When NaIrSSe in R3m is calculated with DFT-PBEsol, the mean electron mass is 0.25 electron masses.
We ran TASK on Ag2HgSiSe4 in Pmn21 and found that its mean electron mass is 0.15 electron masses.
We ran DFT-PBEsol on InAl4N5 in I-4 and found that its mean electron mass is 0.26 electron masses.
We ran DFT-PBEsol on Li2PbI4 in C2/m and found that its mean electron mass is 0.35 electron masses.
We ran r²SCAN+D3(BJ)-ATM on LiBiTi2O6 in P4mm (remark: doubtful) and found that its mean electron mass is 1.05 electron masses.
We ran SG4 on Y2SiC2N6 in C2/m (remark: doubtful) and found that its mean electron mass is 1.15 electron masses.
We ran DFT (LDA) on NaIn2Cl3 in Immm and found that its mean electron mass is 0.42 electron masses.
When Zn2GaPN4 in I-4 is calculated with TASK, the mean electron mass is 0.31 electron masses.
When SrCuO6I in P312 is calculated with DFT-PBEsol, the mean electron mass is 2.02 electron masses.
We ran SG4 on K2GaF5 in P4/mmm and found that its mean electron mass is 0.63 electron masses.
When Mg2PbSnS4 in P2/m is calculated with TASK (remark: doubtful), the mean electron mass is 0.35 electron masses.
When In3AlS6 in R3 is calculated with DFT (LDA), the mean electron mass is 0.10 electron masses.
We ran DFT-PBEsol on CsRb3Te2 in P-4m2 and found that its mean electron mass is 0.30 electron masses.
When KNbTe2 in P-6m2 is calculated with DFT-r2SCAN (remark: doubtful), the mean electron mass is 0.50 electron masses.
When KRbCdZn2Se4 in Cm is calculated with r²SCAN+D4, the mean electron mass is 0.21 electron masses.
We ran DFT-PBEsol on Ge2ClF5 in I4mm and found that its mean electron mass is 0.51 electron masses.
We ran DFT-r2SCAN on SrNiH6 in R-3m and found that its mean electron mass is 0.44 electron masses.
When Na2Mg2SbP in P4mm (1 + 1 superlattice) is calculated with DFT-PBEsol, the mean electron mass is 0.20 electron masses.
We ran DFT-r2SCAN on KAuCdS2 in P2/c and found that its mean electron mass is 0.42 electron masses.
We ran TM on YHfTaO6 in P42nm and found that its mean electron mass is 1.60 electron masses.
When Cu2ScAlCl8 in C2 is calculated with r²SCAN+D3(BJ) (remark: doubtful), the mean electron mass is 5.83 electron masses.
We ran DFT-r2SCAN on MgAu2S4 in I41/a (remark: doubtful: two programs disagree under PBEsol) and found that its mean electron mass is 1.14 electron masses.
We ran DFT (LDA) on Cs2Ba2BiSb in P-4m2 and found that its mean electron mass is 0.22 electron masses.
When MgLuAlO4 in Imma is calculated with DFT-PBEsol, the mean electron mass is 0.36 electron masses.
When YCd2AsO6 in R3 is calculated with r²SCAN+rVV10, the mean electron mass is 0.30 electron masses.
We ran r²SCAN+D3(BJ)-ATM on Sr2Sc3InO8 in Cm and found that its mean electron mass is 1.04 electron masses.
When CsSbSTe in R3m is calculated with r²SCAN+SOC, the mean electron mass is 0.19 electron masses.
When Al8P4As3Sb in P3m1 is calculated with DFT-HSE06, the mean electron mass is 0.38 electron masses.
When ZnSiPAs in Cc is calculated with MVS, the mean electron mass is 0.34 electron masses.
We ran DFT-PBEsol on K2InI5 in C2 and found that its mean electron mass is 0.45 electron masses.
We ran DFT-r2SCAN on Ba2SnS3 in C2/c and found that its mean electron mass is 0.69 electron masses.
When Ca2Na2SeTeF2 in P4mm is calculated with DFT-PBEsol, the mean electron mass is 0.30 electron masses.